{"compound": "Ge dangling bond with three Ge back-bonds in the near-interface region of Ge(001) covered by GeO2", "system": "0.9 Å into the Ge from interface 1, total charge 0, reaction: Ge-F + H2O → Ge-OH + HF", "method": "RPBE", "remark": "one path at one site in one model; HSE06 and r2SCAN have different tops; not checked against measurements", "relative energy of the transition structure (zero: neutral passivated defect alone + gaseous H2O) [eV]": 1.28}